Computed values

Within r2SCAN+rVV10, BaBS3 in P1 is found to have a density of 3.24 g/cm³, an energy above competing phases of 53 meV/atom and a cohesive energy of 4.82 eV/atom.

Cd2Si2AsP3 in P-4, tetragonal was studied in r2SCAN+rVV10, where its density equals 4.30 g/cm³, its energy above competing phases equals 5 meV/atom and its cohesive energy equals 3.50 eV/atom.

Within r2SCAN, PuIn3 in Pm-3m, cubic is found to have a density of 9.72 g/cm³, an energy above competing phases of -66 meV/atom, a cohesive energy of 3.04 eV/atom and a states at Fermi level of 0.69 per eV per atom. As measured, PuIn3 (Pm-3m) has a density of 9.9 g/cm³ (partially ordered AuCu3 type, X-ray).

TiTaSb in I4/mmm, tetragonal was studied in r2SCAN, where its density equals 10.02 g/cm³, its cohesive energy equals 5.23 eV/atom and its states at Fermi level equals 0.552 per eV per atom.

Within r2SCAN, SrGaN in P4/nmm, tetragonal is found to have a density of 5.08 g/cm³, an energy above competing phases of 22 meV/atom, a cohesive energy of 3.86 eV/atom and a states at Fermi level of 0.17 per eV per atom.

Within HSE06, LaSnO in P4/nmm, tetragonal is found to have a density of 6.50 g/cm³ and an energy above competing phases of -47 meV/atom.

Within r2SCAN, Ca12(SeO)(O2)5F12 in P1, triclinic is found to have a density of 3.24 g/cm³, an energy above competing phases of 198 meV/atom and a cohesive energy of 5.05 eV/atom.

Within r2SCAN, CuSbS in Pnma, orthorhombic is found to have a density of 5.36 g/cm³, an energy above competing phases of 39 meV/atom and a cohesive energy of 3.33 eV/atom.

LaMg4Ir in Pmma, orthorhombic was studied in r2SCAN, where its density equals 5.08 g/cm³, its energy above competing phases equals 9 meV/atom, its cohesive energy equals 3.32 eV/atom and its states at Fermi level equals 0.50 per eV per atom.

Ra3Ga2O6 in I4/mmm, tetragonal was studied in r2SCAN, where its density equals 8.35 g/cm³, its energy above competing phases equals 127 meV/atom and its cohesive energy equals 4.85 eV/atom.

Within r2SCAN, Hf2N2S in P-3m1, trigonal is found to have a density of 9.74 g/cm³, an energy above competing phases of 15 meV/atom and a cohesive energy of 7.07 eV/atom.

Ti6Zn2N in P-3m1, trigonal (treated as non-magnetic) was studied in r2SCAN, where its density equals 5.41 g/cm³, its cohesive energy equals 4.54 eV/atom and its states at Fermi level equals 1.142 per eV per atom.

K2MgTe2 in Ibam, orthorhombic (treated as non-magnetic) was studied in r2SCAN, where its density equals 3.14 g/cm³ and its cohesive energy equals 2.84 eV/atom.

Within r2SCAN, MoHg8As7P8 in P1 is found to have a density of 6.80 g/cm³, an energy above competing phases of 192 meV/atom and a cohesive energy of 2.25 eV/atom.

Pt5Cu2Si in Pbam was studied in r2SCAN, where its density equals 16.80 g/cm³, its energy above competing phases equals 34 meV/atom, its cohesive energy equals 5.47 eV/atom and its states at Fermi level equals 0.56 per eV per atom.

ScIr3B2 in P6/mmm, hexagonal was studied in r2SCAN, where its density equals 13.85 g/cm³, its energy above competing phases equals 57 meV/atom, its cohesive energy equals 6.98 eV/atom and its states at Fermi level equals 0.15 per eV per atom.

NdBiOS2 in P4/nmm, tetragonal was studied in vdW-DF3-opt2, where its density equals 6.47 g/cm³ and its energy above competing phases equals 24 meV/atom.

SrAl3Si in I4mm was studied in r2SCAN, where its density equals 3.08 g/cm³, its energy above competing phases equals 51 meV/atom, its cohesive energy equals 3.71 eV/atom and its states at Fermi level equals 0.33 per eV per atom.

Within r2SCAN, La3AsS6 in Cmc2_1, orthorhombic is found to have a density of 4.12 g/cm³, an energy above competing phases of 54 meV/atom and a cohesive energy of 5.14 eV/atom.

Ta2NbRu3 in Pmma was studied in r2SCAN, where its density equals 13.33 g/cm³, its energy above competing phases equals 47 meV/atom, its cohesive energy equals 7.22 eV/atom and its states at Fermi level equals 0.51 per eV per atom.

Within r2SCAN+U, Cu7MnCr8O32 in P-1 is found to have a density of 4.17 g/cm³ and an energy above competing phases of 16 meV/atom.

Within r2SCAN+rVV10, Cu2CrS4 in P-42m, tetragonal is found to have a density of 3.67 g/cm³, an energy above competing phases of 153 meV/atom and a cohesive energy of 3.90 eV/atom.

Au2TlSb2 in C2/m, monoclinic was studied in r2SCAN+rVV10, where its density equals 11.09 g/cm³, its energy above competing phases equals 6 meV/atom, its cohesive energy equals 3.18 eV/atom and its states at Fermi level equals 0.27 per eV per atom.

Within r2SCAN, ordered ZnSe0.8S0.2 in I-4, tetragonal is found to have a density of 5.08 g/cm³, an energy above competing phases of 4 meV/atom and a cohesive energy of 2.92 eV/atom.